Simulation summary

r2SCAN+rVV10 predicts that a freestanding HfO₂ thin film with (111) orientation and 5 cation layers derived from the R3 bulk structure (indexed on a 5.1 × 5.1 × 5.1 Å cell, with 2 × (O replaced by 2 F) on each face per 44 Å² cell, faces named by its polarization as cut) (remark: not checked against measurements; the film left that phase as it relaxed, and what it became depends on the search) has an excess energy normalised to surface area, averaged over both sides, taking the crystal and free HF and H₂O at 0 K as zero of -0.399 J m-2, an energy measured from bulk monoclinic (P21/c) and reservoirs of free HF and H₂O at 0 K of 79.3 meV per cation and a vacuum level difference between the polar faces (positive minus negative) of 0.00 eV.
PBEsol on r2SCAN+rVV10 geometries gives a Pca2_1 ZrO₂ (001) slab in vacuum (8 cation layers) (polar axis [001], no adsorbates, faces labeled by the initial (as-cut) polarization direction) (remark: not checked against measurements; the film left that phase as it relaxed, and what it became depends on the search) a surface excess energy per unit area relative to the parent crystal, averaged over both sides of 1.317 J m-2 and a vacuum level difference between the polar faces (positive minus negative) of 0.00 eV.